Calculated properties

With transition-state theory on CCSD(T)//PBE0-D3(BJ), we obtain for the gas-phase reaction Ga(OMe)3 + H2O → Ga(OH)(OMe)2 + MeOH (remark: not checked against measurements; the saddle lies below the separated products; the reactants first form a complex; the barrier from the reactants' complex may be much higher) a log10 of the pseudo-first-order rate constant in s⁻¹ at 100 Pa of co-reactant and 200 °C of 5.7, a log10 of the pseudo-first-order rate constant in s⁻¹ at 100 Pa of co-reactant and 300 °C of 5.1 and a log10 of the pseudo-first-order rate constant in s⁻¹ at 100 Pa of co-reactant and 400 °C of 4.8.